DFT results

- bare Si(100), with buckled dimers (p(2×2)), one impact of a neutral 50 eV Ar atom, incident along the normal, on a line that passes 1.79 Å from Si at the top and 0.84 Å from Si 1.4 Å below the top, slab at 0 K, depths below the host's highest atom, negative above it: r2SCAN molecular dynamics (remark: one trajectory, not a mean) E_kin of the slab at 27.3 fs 6.53 eV, E_kin of the slab at 74.9 fs 20.26 eV, E_kin of the slab at 207 fs 11.38 eV, E_kin of the slab at 279 fs 10.06 eV, E_kin of the slab at 357 fs 11.86 eV, E_kin of the slab at 399 fs 11.34 eV
- pristine tungsten (100) surface, one impact of a neutral 8 eV He atom, 0° off-normal, 0 K slab, initial line of flight 1.21 and 1.58 Å from two W atoms of the top layer, depth z positive into the slab from the outermost host atom: r2SCAN molecular dynamics (remark: one trajectory, not a mean) E_kin of the slab at 24.3 fs 0.71 eV, E_kin of the slab at 28.8 fs 0.85 eV, E_kin of the slab at 32.7 fs 0.86 eV, E_kin of the slab at 36.3 fs 0.84 eV, E_kin of the slab at 43.4 fs 0.77 eV, E_kin of the slab at 47 fs 0.73 eV
- bare Pt(111), one impact of a neutral 4 eV Xe atom, incident at 45° from the normal, on a line that passes 0.70 Å from Pt at the top and 1.57 Å from Pt at the top, slab at 0 K, depths below the host's highest atom, negative above it: r2SCAN molecular dynamics (remark: one trajectory, not a mean) E_kin of the slab at 167.1 fs 0.53 eV, E_kin of the slab at 179.1 fs 0.76 eV, E_kin of the slab at 215.1 fs 0.62 eV, E_kin of the slab at 251.1 fs 0.49 eV, E_kin of the slab at 323.1 fs 0.67 eV, E_kin of the slab at 359.1 fs 0.91 eV